1. AuCuF₆ [R3̄], +1.5% shear strain between [0001] and [11-20]: LDA (remark: doubtful: it relaxed to a cell whose proportions differ from the given one's by over 8%) strain energy 0.289 meV/atom, σ_shear 0.517 GPa
2. Mg4ZnSe5 [R3m], +1.5% uniaxial strain along [1-100]: SevenNet-l3i5 (machine-learned potential) strain energy 0.957 meV/atom, uniaxial stress σ (positive in tension) 0.794 GPa
3. zinc-blende gallium nitride, +1.5% shear strain between [110] and [001]: PBEsol strain energy 1.213 meV/atom, σ_shear 2.297 GPa
4. GaNbO₄ (gallium niobate) [C2/m], +0.75% biaxial strain in the (001) plane: r²SCAN strain energy 1.523 meV/atom, mean in-plane stress σ_∥ (positive = tensile) 2.624 GPa
5. wurtzite magnesium selenide [P6₃mc], +1.5% biaxial strain in the (11-20) plane: r²SCAN strain energy 2.748 meV/atom, mean in-plane stress σ_∥ (positive = tensile) 1.131 GPa
6. Ga₂At₃ [I4₁/amd], +0.75% biaxial strain in the (110) plane: r²SCAN strain energy 0.352 meV/atom, mean in-plane stress σ_∥ (positive = tensile) 0.192 GPa
7. gahnite (zinc aluminate), -1.5% uniaxial strain along [110]: LDA strain energy 2.068 meV/atom, uniaxial stress σ (positive in tension) -4.576 GPa
8. Be₂ZnHgS₄ [P4̄2m], +0.5% biaxial strain in the (001) plane: LDA strain energy 0.236 meV/atom, mean in-plane stress σ_∥ (positive = tensile) 0.532 GPa